dissociation of adsorbed N2H4 into 2 adsorbed NH2 on Rh(211) with 2.8 preadsorbed CH2CHCH2 per nm², surface cell area 1.07 nm² / rev-vdW-DF2 (remark: not checked against measurements) / surface reaction energy ΔE, each adsorbate in its own cell: -1.62 eV
Ga-Zn-O in the amorphous phase (Ga:Zn at. ratio 1:2), O atom (bonded to 1 Ga and 2 Zn; 2.99 Å from the defect) at an O vacancy with one H 3.9 Å away (charge -1; as H on metal; the missing O was bonded to 1 Ga and 3 Zn; the metals nearest to the vacant site are Zn at 1.5 Å, Zn at 1.6 Å, Zn at 1.8 Å, Zn at 2.0 Å and Zn at 3.3 Å) / r²SCAN (remark: such values missed their lab check; a learned potential made the glass; metals trap two of the electrons, and in HSE06 such forms are almost never as stable as charge +1; the sign means little, as η is near 1) / ¹⁷O quadrupole coupling C_Q (eQV_zz/h): -3.93 MHz / EFG asymmetry parameter η: 0.94
AlF2I* → AlF2* + I* over the clean Al-terminated D023-ZrAl3(110) surface / r2SCAN+rVV10//rev-vdW-DF2 (remark: this method puts whole depositions too far uphill) / surface reaction energy ΔE, each adsorbate in its own cell: 0.06 eV
one Pd-for-Al substitution 1.1 Å deep in Al3Ta(110) with Al termination / RPBE on rescaled rev-vdW-DF2 geometries (remark: the same calculation in rev-vdW-DF2 missed its lab check on pure metals) / substitution energy E_sub (Pd on the Al site, elemental solid reference states): -0.17 eV / E_seg (vs. equivalent site 4.0 Å deep, negative when this site is preferred): -0.51 eV
amorphous In-Zn oxide (In:Zn = 1:2), O atom (neighbours Zn at 2.01 Å (which has 5 O), Zn at 2.03 Å (4 O), Zn at 2.12 Å (4 O), In at 2.13 Å (6 O)), defect-free, quenched sample 7, 1 eV broadening, energy scale calibrated to ZnO's measured peak / r2SCAN with a full core hole (remark: such values missed their lab check; a learned potential made the glass) / O K-edge absorption onset at a cross section of 0.25 Mb: 532.04 eV / center of gravity of the O K-edge absorption from 528 to 548 eV: 538.37 eV / O K-edge XANES peak energy (peak 1 of 3): 534.7 eV / photon energy of O K-edge absorption peak 2 of 3: 537.0 eV / hν at O K-edge XAS peak 3 of 3: 541.5 eV
amorphous SiO2 with 4.1 OH/nm², band of the Si-O stretch of OH bonded to Si (2 modes per cell) at the reacting site before the step O-H* + (O)2Hf(NEtMe)2* → (O)3Hf(NEtMe)* + HNEtMe (earlier: Hf(NEtMe)4 binds at O-H and loses NEtMe as HNEtMe, then the grafted group loses NEtMe as HNEtMe to another O-H), cell area 1.5 nm² / r2SCAN+rVV10 (remark: such values missed their lab check in r2SCAN+rVV10; one small patch, and a learned potential made the glass) / mean harmonic wavenumber weighted by IR intensity: 990 1/cm
In-Ga-O in the amorphous phase (In:Ga at. ratio 2:1), In atom (bonded to 5 O; to 6 O without the defect; 2.43 Å from the defect) at an O vacancy holding one H (charge -1; as H on metal; the missing O was bonded to 4 In; nearest metals In at 2.0 Å, In at 2.2 Å, In at 2.4 Å, In at 2.6 Å and Ga at 3.4 Å) / r²SCAN (remark: such values missed their lab check, which had only other elements; a learned potential made the glass; it may ionize in a larger cell; metals trap two of the electrons, and in HSE06 such forms are almost never as stable as charge +1; includes a lasting rearrangement of the glass) / C_Q(¹¹⁵In): 112 MHz / EFG asymmetry parameter η: 0.79
polar orthorhombic HfO2 (Pca2_1), Sc_Hf–H_i, charge 0, C1 symmetry, local vibrational mode: the highest of 3, mainly a stretch of O-H / r²SCAN / mode frequency (harmonic): 3621 1/cm / wavenumber ν̃ in the harmonic approximation for ²H on the defect's H site: 2633 1/cm / ¹⁸O-labelled mode wavenumber in the harmonic approximation (label replacing one ¹⁶O at 0.97 Å from the H of the defect): 3610 1/cm
InP, Cd_In–P_In, in the q = -1 charge state / r²SCAN (remark: such values missed their lab check, which had only other elements; one k-point can split like atoms by about 0.3 eV) / initial-state ΔE_B(In 3d), defective minus perfect crystal, for a single atom 4.7 Å from the defect centre (lower signed value of 2 site types there): -0.43 eV / initial-state In 3d core-level binding energy shift relative to the pristine crystal for an atom 4.7 Å from the defect center (higher value of 2 inequivalent site types at that distance): -0.17 eV / P 2p XPS binding energy shift from the pristine host (initial-state approximation, one atom 4.8 Å away from the defect center): -0.21 eV / P 2p XPS binding energy shift from the pristine host (initial-state approximation, one atom 5.0 Å away from the defect center): -0.42 eV / In 3d XPS binding energy shift from the pristine host (initial-state approximation, one atom 5.2 Å away from the defect center): -0.41 eV / P 2p XPS binding energy shift from the pristine host (initial-state approximation, one atom 5.3 Å away from the defect center): -0.18 eV
the reaction H2O2* → OOH* + H* on Mo(110) precovered with 8.9 Cl per nm², 1.12 nm² cell / RPBE//rev-vdW-DF2 (remark: only an estimate, as no saddle converged; a reactant or product has no intact minimum; the clean surface's value is doubtful) / coverage-induced shift of the transition-state energy from its clean-surface value, both relative to the gas phase: 2.05 eV
tetragonal Al2Cu (I4/mcm), C16 structure, uniaxial tension along [110], all other stress components relaxed / r²SCAN / transverse strain perpendicular to the loading direction and to [001] at 1% tensile strain: -0.2 % / transverse strain perpendicular to the loading direction and to [001] at 2.5% tensile strain: -0.6 %
grain boundary diffusion of Ru along the Σ5 (210)[001] symmetric tilt grain boundary in fcc Cu / r²SCAN (remark: this method missed its lab check) / energy difference between substitutional Ru and the most stable state of Ru there: 0.00 eV / relative energy of the substitutional Ru–vacancy pair on Cu sites, referenced to the most stable Ru state there: 0.41 eV / relative energy of the Ru interstitial or interstitialcy, referenced to the most stable Ru state there: 0.19 eV
orthorhombic N2OSi2 (Cmc2_1), Mn_Si, charge 0, spin 3/2, about C1 symmetry, nucleus: N with 2 Si at 1.73 Å and 1 Mn at 1.81 Å, 1.81 Å from the atom with the most spin / r2SCAN on HSE06 geometries / C_Q(¹⁴N): -1.76 MHz / spin density integrated over the atom's Voronoi cell: 0.001 electrons
rutile (O2Ti), vanadium substituting for titanium, charge 0, spin 1/2, about C2v symmetry, nucleus: O with 2 Ti at 1.90 to 1.98 Å and 1 V at 1.96 Å, 1.96 Å from the atom with the most spin, mean of 4 alike / r2SCAN on HSE06 geometries (remark: its structure isn't quite that of the measured centre; in a test radical the isotropic part was over 25% off the all-electron value) / ¹⁷O isotropic hyperfine coupling constant: 1.18 MHz / A_dip(¹⁷O) (A∥ = A_iso + 2A_dip): -3.60 MHz
Si, Pt_Si–Sb_Si, charge 0, spin 1/2, about Cs symmetry, nucleus: Pt with 3 Si at 2.30 to 2.33 Å and 1 Sb at 2.55 Å, part of the defect and with the most spin / DD-PBE0 on HSE06 geometries (remark: transition-metal guests' couplings missed their lab check; much of the isotropic part may be the PAW potential's error; the orbital term is left out, and may be large) / isotropic hyperfine interaction a_iso with platinum-195: -223 MHz
AlN, Hf_Al–Hf_Al, charge -1, spin 1/2, about Cs symmetry, nucleus: Al with 4 N at 1.80 to 1.90 Å, 3.2 Å from the atom with the most spin, mean of 2 alike / HSE / aluminum-27 nuclear quadrupole coupling eQV_zz/h: 4.12 MHz / EFG asymmetry parameter η: 0.66 / spin density integrated over the atom's Voronoi cell: 0.004 electrons / s contribution to the site's PAW-sphere spin magnetisation: 0.002 electrons / local p-channel spin population (PAW-sphere projection): 0.002 electrons
nickel adatom on hafnium (0001) / GGA-PBEsol / nearest-neighbour distance to Hf at the saddle point for the most facile hop: 2.42 angstrom / adatom z coordinate at the saddle point of the easiest hop, with the clean surface's topmost atom at z = 0: 1.72 angstrom / absolute value of the Hirshfeld-projected spin moment on the adatom, easiest-hop TS: 0.00 μB
α-Al2O3 (R-3c), Ge_Al–V_O, μ_tot(q = -2) = 1 μB, μ_tot(q = -3) = 0 μB / HSE (remark: the same atoms are lower as another defect) / E(3-/2-) - E_VBM: 7.00 eV / E_CBM - E(3-/2-): 1.11 eV
amorphous indium gallium zinc oxide with an atomic ratio of In:Ga:Zn = 4:1:1, Ga atom (bonded to 4 O at 1.84 to 1.90 Å), no defects, quench #6 / r2SCAN with semicore states (remark: such values missed their lab check; a learned potential made the glass) / ⁷¹Ga quadrupolar coupling constant C_Q: 19.7 MHz
Ga2O3 with an amorphous structure, Ga atom (bonded to 5 O at 1.86 to 2.05 Å), no defects, quench #7 / LAK on r2SCAN geometries (remark: such values missed their lab check; a learned potential made the glass) / ⁷¹Ga quadrupolar coupling constant C_Q: -14.3 MHz
single Pb atom on suspended single-layer 1T-PtS2 with one V_S in the top face / r2SCAN+rVV10 (remark: this method missed its lab check) / adsorption energy at the most stable site, relative to the isolated atom (positive = bound): 3.71 eV / adsorption energy at the most stable site relative to bulk Pb, negative if more stable than the bulk: -0.61 eV / energy change from an adatom on the pristine sheet to the most stable site: -2.09 eV
GaN, Al_Ga–V_Ga, charge -1, C1 symmetry, local vibrational mode: the 2nd highest of 5, in a phonon gap / RPBE at r2SCAN's lattice (remark: its lab check passed, but had no case like this) / mode frequency (harmonic): 437 1/cm
ZrCl4 adsorbed on the clean RuO2(110) surface, molecular adsorption, coverage 0.85 nm⁻² / vdW-DF2 (remark: partly dissociated, with a bond stretched by over 18%) / shortest bond from adsorbate Zr to surface O: 2.13 angstrom
oxidation of the Ge–Si bond in Ge(SiH3)2(OH)-SiH3 (a cluster model of SiGe) by aqueous H2O2 in the presence of F⁻, 3 extra explicit H2O, preassociated etchant at 1 mol/L, multistep oxidation / ωB97M-V/SMD//B3LYP-D4 (remark: this method missed its lab check) / electronic energy of the fourth intermediate relative to the separated reactants (with the bond broken and nothing in its place): -29.3 kJ/mol / electronic energy of the fifth transition state relative to the separated reactants (Ge-O forms, O-O breaks and 3 H transfers): 19.0 kJ/mol / electronic energy of the product complex relative to the isolated reactants: -487.5 kJ mol⁻¹